First-principles data

Calculations on an ordered monolayer of the carboxylic acid C12H24O2 (R-COOH → RCOO* + H*, R = undecyl, H* on a surface anion) on uncoated rutile-phase TiO2(110) (molecules packed at 5.23 per nm², 2 to a cell) with BEEF-vdW on rev-vdW-DF2 geometries (remark: not checked against measurements; sensitive to the slab's thickness; not every molecule is bonded to the surface; protons moved, so the layer isn't quite the equation's product) yield a reaction energy per molecule relative to the uncoated surface and gas-phase molecules (negative = favorable) of -1.64 eV.
With rev-vdW-DF2, we obtain for an ordered monolayer of the phosphonic acid C18H39O3P (R-PO(OH)2 → RPO3H* + H*, R = octadecyl, H* on a surface anion) on pristine RuO2(110) (molecules packed at 3.4 per nm², 2 to a cell) (remark: not checked against measurements; r2SCAN+rVV10's magnetism here may be an artefact; a proton has passed between the heads, so the equation gives their average form; without spin, though the layer may be magnetic) a reaction energy per molecule relative to the uncoated surface and gas-phase molecules (negative = favorable) of -4.43 eV and a reaction energy per unit area relative to the uncoated surface and gas-phase molecules (negative = favorable) of -15.1 eV/nm².
With r2SCAN+rVV10 on rev-vdW-DF2 geometries, we obtain for an ordered monolayer of the amine C4H11N (R-NH2 → RNH2*, R = butyl) on clean Ti(0001) single-crystal surface (molecules packed at 3.85 per nm², 2 to a cell) (remark: not checked against measurements; r2SCAN+rVV10's magnetism here may be an artefact; without spin, though the layer may be magnetic) a reaction energy per molecule relative to the uncoated surface and gas-phase molecules (negative = favorable) of -1.53 eV.
Calculations on an ordered monolayer of the phosphonic acid C11H25O4P (R-PO(OH)2 → RPO3H* + H*, R = 11-hydroxyundecyl, H* on a surface anion) on clean wurtzite ZnO(10-10) slab (molecules packed at 3.98 per nm², 2 to a cell) with rev-vdW-DF2 (remark: not checked against measurements; a proton has passed between the heads, so the equation gives their average form) yield a reaction energy per molecule relative to the uncoated surface and gas-phase molecules (negative = favorable) of -3.79 eV and a reaction energy per unit area relative to the uncoated surface and gas-phase molecules (negative = favorable) of -15.1 eV/nm².
With r2SCAN+rVV10 on rev-vdW-DF2 geometries, we obtain for an ordered monolayer of the carboxylic acid C8H8O2 (R-COOH → RCOO* + ½ H2, R = benzyl) on bare Pt(111) (5 molecules per nm², 2 per cell) (remark: not checked against measurements) a reaction energy per molecule relative to the uncoated surface and gas-phase molecules (negative = favorable) of -0.75 eV and a work function of the surface without the monolayer of 5.84 eV.
With r2SCAN+rVV10 on rev-vdW-DF2 geometries, we obtain for an ordered monolayer of the sulfonic acid C8H18O3S (R-SO3H → RSO3* + ½ H2, R = octyl) on clean Ta(110) single-crystal surface (molecules packed at 4.35 per nm², 1 to a cell) (remark: not checked against measurements) a reaction energy per molecule relative to the uncoated surface and gas-phase molecules (negative = favorable) of -3.30 eV and a work function of the surface without the monolayer of 5.01 eV.
With optB88-vdW on rev-vdW-DF2 geometries, we obtain for an ordered monolayer of the alcohol C18H38O (R-OH → RO* + H*, R = octadecyl, H* on a surface anion) on uncoated rutile-phase GeO2(110) (molecules packed at 3.74 per nm², 2 to a cell) (remark: not checked against measurements; sensitive to the slab's thickness; protons moved, so the layer isn't quite the equation's product) a reaction energy per molecule relative to the uncoated surface and gas-phase molecules (negative = favorable) of -3.56 eV.
With optB88-vdW on rev-vdW-DF2 geometries, we obtain for an ordered monolayer of the sulfonic acid C8H18O3S (R-SO3H → RSO3* + ½ H2, R = octyl) on pristine NiAl(110) (molecules packed at 3.46 per nm², 2 to a cell) (remark: not checked against measurements) a reaction energy per molecule relative to the uncoated surface and gas-phase molecules (negative = favorable) of -2.87 eV.
With BEEF-vdW on rev-vdW-DF2 geometries, we obtain for an ordered monolayer of the alcohol C18H38O (R-OH → RO* + ½ H2, R = octadecyl) on clean Rh(111) single-crystal surface (molecules packed at 4.02 per nm², 1 to a cell) (remark: not checked against measurements) a reaction energy per molecule relative to the uncoated surface and gas-phase molecules (negative = favorable) of -1.25 eV and a work function of the surface without the monolayer of 5.35 eV.
Calculations on an ordered monolayer of the carboxylic acid C13H10O2 (R-COOH → RCOO* + ½ H2, R = biphenyl-4-yl) on clean Al(111) single-crystal surface (molecules packed at 3.63 per nm², 1 to a cell) with optB88-vdW on rev-vdW-DF2 geometries (remark: not checked against measurements; a thicker slab binds a little more weakly) yield a reaction energy per molecule relative to the uncoated surface and gas-phase molecules (negative = favorable) of -2.80 eV.
With rev-vdW-DF2, we obtain for an ordered monolayer of the alcohol C18H38O (R-OH → RO* + ½ H2, R = octadecyl) on clean Au(111) single-crystal surface (molecules packed at 4.58 per nm², 1 to a cell) (remark: not checked against measurements; without the herringbone reconstruction) a reaction energy per molecule relative to the uncoated surface and gas-phase molecules (negative = favorable) of -0.65 eV, a reaction energy per unit area relative to the uncoated surface and gas-phase molecules (negative = favorable) of -3.0 eV/nm² and a work function of the surface without the monolayer of 5.44 eV.
Calculations on an ordered monolayer of the phosphonic acid C11H25O3P (R-PO(OH)2 → RPO3H* + ½ H2, R = undecyl) on clean Ir(111) single-crystal surface (molecules packed at 4.49 per nm², 2 to a cell) with rev-vdW-DF2 (remark: not checked against measurements; a thicker slab probably binds a little more strongly) yield a reaction energy per molecule relative to the uncoated surface and gas-phase molecules (negative = favorable) of -2.13 eV and a reaction energy per unit area relative to the uncoated surface and gas-phase molecules (negative = favorable) of -9.6 eV/nm².
Calculations on an ordered monolayer of the phosphonic acid C6H7O3P (R-PO(OH)2 → RPO3* + H2, R = phenyl) on clean Ni(111) single-crystal surface (molecules packed at 3.85 per nm², 2 to a cell) with rev-vdW-DF2 (remark: not checked against measurements) yield a reaction energy per molecule relative to the uncoated surface and gas-phase molecules (negative = favorable) of -1.17 eV, a reaction energy per unit area relative to the uncoated surface and gas-phase molecules (negative = favorable) of -4.5 eV/nm² and a work function of the surface without the monolayer of 5.36 eV.
With BEEF-vdW on rev-vdW-DF2 geometries, we obtain for an ordered monolayer of the phosphonic acid C4H11O3P (R-PO(OH)2 → RPO3H* + ½ H2, R = butyl) on clean Pd(111) single-crystal surface (molecules packed at 3.81 per nm², 1 to a cell) (remark: not checked against measurements; r2SCAN+rVV10's magnetism here may be an artefact) a reaction energy per molecule relative to the uncoated surface and gas-phase molecules (negative = favorable) of -0.71 eV and a work function of the surface without the monolayer of 5.47 eV.
Calculations on an ordered monolayer of the carboxylic acid C7H6O2 (R-COOH → RCOO* + H*, R = phenyl, H* on a surface anion) on pristine AlN(10-10) (molecules packed at 2.59 per nm², 2 to a cell) with optB88-vdW on rev-vdW-DF2 geometries (remark: not checked against measurements) yield a reaction energy per molecule relative to the uncoated surface and gas-phase molecules (negative = favorable) of -5.02 eV.
Calculations on an ordered monolayer of the thiol C11H22S (R-SH → RS* + H*, R = undec-10-enyl, H* on a surface anion) on bare m-HfO2(001) surface (molecules packed at 3.79 per nm², 1 to a cell) with rev-vdW-DF2 (remark: not checked against measurements; the surface may rebuild to a lower form) yield a reaction energy per molecule relative to the uncoated surface and gas-phase molecules (negative = favorable) of -2.29 eV and a reaction energy per unit area relative to the uncoated surface and gas-phase molecules (negative = favorable) of -8.7 eV/nm².